LiV3O8 (P21/m); rVV10; E_f: -2.5 eV atom⁻¹
perovskite MgNi₃C; r2SCAN+D4; E_f: -0.1 eV atom⁻¹
cubic Laves phase TaCo₂; BEEF-vdW; E_f: -0.2 eV atom⁻¹
phenacite (Be₂SiO₄); revPBE+D3; E_f: -2.7 eV atom⁻¹ [experiment: formation enthalpy -3.175 eV/atom (phenacite, 298 K)]
AlB2-type TaB₂ (No. 191); r2SCAN+D3; E_f: -0.7 eV atom⁻¹ [experiment: formation enthalpy -209.3 kJ/mol (hexagonal)]
cubic ZrW₂O₈ (No. 198); MS2; E_f: -2.5 eV atom⁻¹
chalcopyrite AgAlSe2 (I-42d); r2SCAN0; E_f: -0.9 eV atom⁻¹
Bi₂CdS₄ (No. 12); r2SCAN+D3; E_f: -0.6 eV atom⁻¹